First-principles data

PET-OMAD-S (machine-learned potential) gives trigonal InGaNSb (P3m1) a volume of 21.4 Å³ per atom. Stillinger-Weber (force field) gives tetragonal ordered Cd0.5Hg0.5Se (P-4m2) a shear modulus (Hill average) of 24.59 GPa, a Young's modulus (Hill average) of 63.81 GPa, an elastic constant C11 of 88.17 GPa, an elastic constant C12 of 29.80 GPa, an elastic constant C13 of 39.72 GPa and an elastic constant C33 of 78.26 GPa.